At the DFT (PBEsol) level, SiGeO4 (Cmmm) (remark: doubtful: it includes the strain energy of another functional's geometry) shows a formation energy per atom of -2.26 eV/atom.